First-principles data

Nb3MoCrN5 (space group P3m1, No. 156), sulfur replacing nitrogen (site 3 of 5), 20% S substitution
functional: PBEsol
a: 2.921 Å
c-axis lattice parameter: 14.60 Å
avg. dopant–NN distance (6 neighbors): 2.470 Å
relative change in volume per atom: 7.944 %

WSSe (space group P3m1, No. 156)
functional: PBE+D3(BJ)
a: 3.215 Å
c-axis lattice parameter: 24.94 Å